Computed values

MACE-MPA-0 (machine-learned potential) run on In5Pd2Sr (#71) finished: mean atomic volume = 24.4 Å3/atom
r2SCAN meta-GGA run on CuHg2GaS4 (I-42m) finished: mean atomic volume = 22.1 Å3/atom
optB88-vdW run on Ag2BaSe4Si (#121) finished: mean atomic volume = 27.1 Å3/atom
PET-OMat-S (machine-learned potential) run on Al2InP2Sb (#8), -1.2% uniaxial strain along [100] finished: mean atomic volume = 25.2 Å3/atom
HSE06 hybrid DFT run on Zr5Co (P4/mmm) finished: mean atomic volume = 20.7 Å3/atom
Tersoff (force field) run on ordered Ge0.75Si0.25 (#115), +3% uniaxial strain along [001] finished: mean atomic volume = 22.2 Å3/atom
r2SCAN meta-GGA run on F4NbRb2 (#139) finished: mean atomic volume = 18.4 Å3/atom
DFT-LDA run on ordered AlAs0.5Sb0.5 (#156), -1.2% biaxial strain in the (10-10) plane finished: mean atomic volume = 24.9 Å3/atom
HSE06 hybrid DFT run on MgSc2 (#63) finished: mean atomic volume = 24.0 Å3/atom
r2SCAN meta-GGA run on CuRu4Ta3 (#47), +1.5% uniaxial strain along [001] finished: mean atomic volume = 15.1 Å3/atom
DFT (PBEsol) run on BaO6SbV (#149) finished: mean atomic volume = 14.7 Å3/atom
r2SCAN meta-GGA run on elpasolite Cs2LiLaCl6 (Fm-3m) finished: mean atomic volume = 30.7 Å3/atom
DFT-LDA run on Pb3Si3Sn2 (#160) finished: mean atomic volume = 26.8 Å3/atom
PET-MAD-S 1.6 (machine-learned potential) run on LaGaAsF (P4/nmm) finished: mean atomic volume = 20.5 Å3/atom
rMS-RPBEl run on Al3Cu2NiZr3 (#189) finished: mean atomic volume = 16.4 Å3/atom
rSCAN run on BPd3Zr (#221) finished: mean atomic volume = 15.1 Å3/atom
r2SCAN meta-GGA run on HfIrCu4 (F-43m) finished: mean atomic volume = 13.1 Å3/atom
r2SCAN meta-GGA run on Cd2GeSiAs4 (I-4), at 1.5 GPa finished: mean atomic volume = 24.1 Å3/atom
DFT (PBEsol) run on ordered NaIn2I0.5Cl2.5 (#12) finished: mean atomic volume = 28.6 Å3/atom
DFT (PBEsol) run on AlIr (#123) finished: mean atomic volume = 13.4 Å3/atom
DFT (PBEsol) run on B2BaMgO6Sr (#8) finished: mean atomic volume = 11.8 Å3/atom
DFT (PBEsol) run on MoPdTi2 (#225) finished: mean atomic volume = 15.0 Å3/atom
r2SCAN meta-GGA run on ordered Cs0.5Rb1.5KAs (#156) finished: mean atomic volume = 41.7 Å3/atom
PET-MAD-S 1.6 (machine-learned potential) run on Cd4BeTe5 (Imm2) finished: mean atomic volume = 32.3 Å3/atom